Computed values

An O atom (bonded to 3 In and 1 Zn; 3.75 Å from the defect) at interstitial H (charge -1; as H on metal; nearest metals In at 1.8 Å, In at 2.0 Å, Ga at 2.7 Å, Zn at 2.7 Å and Zn at 3.0 Å) in amorphous form of InGaZnO4 was studied in r2SCAN (remark: such values missed their lab check; a learned potential made the glass; usually not the lowest form at this charge; includes a lasting rearrangement of the glass), where its ¹⁷O NMR quadrupolar coupling parameter C_Q equals -1.80 MHz and its η (EFG) equals 0.51.
Within r2SCAN, an O atom (bonded to 1 In, 1 Ga and 1 Zn; 2.80 Å from the defect) at an O vacancy holding one H (charge +1; as H on metal; the missing O was bonded to 3 In and 1 Ga; nearest metals In at 2.0 Å, Ga at 2.0 Å, In at 2.7 Å, In at 3.3 Å and Ga at 3.6 Å) in amorphous In-Ga-Zn-O (In:Ga:Zn = 2:1:1) (remark: such values missed their lab check; a learned potential made the glass) is found to have a ¹⁷O NMR quadrupolar coupling parameter C_Q of 4.59 MHz and a η (EFG) of 0.48.
An O atom (bonded to 3 In and 2 Zn; to 2 In and 2 Zn without the defect; 3.49 Å from the defect) at an O vacancy (charge 0; the missing O was bonded to 3 In and 2 Zn; nearest metals In at 1.5 Å, Zn at 2.2 Å, Zn at 2.3 Å, In at 2.6 Å and In at 2.6 Å) in a-In-Zn-O (cation ratio In:Zn = 1:5) was studied in HSE06 on r2SCAN geometries (remark: such values missed their lab check; a learned potential made the glass), where its ¹⁷O NMR quadrupolar coupling parameter C_Q equals 2.71 MHz.
Within LAK on r2SCAN geometries, an O atom (neighbours Ga at 1.90 Å (which has 4 O), Zn at 1.94 Å (4 O), Zn at 1.98 Å (3 O), Zn at 2.06 Å (4 O); 3.45 Å from the defect) at an O vacancy (charge 0; the missing O was bonded to 4 Zn; nearest metals Zn at 1.5 Å, Zn at 1.8 Å, Zn at 1.9 Å, Zn at 2.8 Å and Zn at 3.3 Å) in amorphous In-Ga-Zn oxide (In:Ga:Zn = 1:1:4) (remark: such values missed their lab check; a learned potential made the glass) is found to have a ¹⁷O NMR quadrupolar coupling parameter C_Q of -1.14 MHz and a η (EFG) of 0.49.
An O atom (bonded to 3 In and 1 Zn; 2.86 Å from the defect) at interstitial H (charge -1; as H on metal; nearest metals In at 1.8 Å, Ga at 2.2 Å, Zn at 2.3 Å, In at 3.1 Å and In at 3.3 Å) in amorphous In-Ga-Zn-O (In:Ga:Zn = 3:1:2) was studied in HSE06 on r2SCAN geometries (remark: such values missed their lab check; a learned potential made the glass; usually not the lowest form at this charge), where its ¹⁷O NMR quadrupolar coupling parameter C_Q equals 2.52 MHz.
Within r2SCAN with semicore states, an O atom (bonded to 2 In and 2 Zn at 1.93 to 2.30 Å) in amorphous In-Zn oxide (In:Zn = 1:1) (defect-free, quenched sample 1) (remark: such values missed their lab check; a learned potential made the glass; the sign means little, as η is near 1) is found to have a ¹⁷O NMR quadrupolar coupling parameter C_Q of 1.20 MHz.
An O atom (bonded to 4 Zn; 2.94 Å from the defect) at an O vacancy holding one H (charge +1; as H on metal; the missing O was bonded to 4 Zn; nearest metals Zn at 1.7 Å, Zn at 2.1 Å, Zn at 2.8 Å, Zn at 3.2 Å and Zn at 3.6 Å) in a-Ga-Zn-O (cation ratio Ga:Zn = 1:5) was studied in LAK on r2SCAN geometries (remark: such values missed their lab check; a learned potential made the glass; includes a lasting rearrangement of the glass), where its ¹⁷O NMR quadrupolar coupling parameter C_Q equals -1.90 MHz.
Within LAK on r2SCAN geometries, an O atom (bonded to 4 In; 2.88 Å from the defect) at an O vacancy (charge 0; the missing O was bonded to 3 In; nearest metals In at 1.7 Å, In at 1.8 Å, In at 2.8 Å, In at 3.3 Å and In at 3.7 Å) in a-In-Zn-O (cation ratio In:Zn = 2:1) (remark: such values missed their lab check; a learned potential made the glass) is found to have a ¹⁷O NMR quadrupolar coupling parameter C_Q of -1.04 MHz.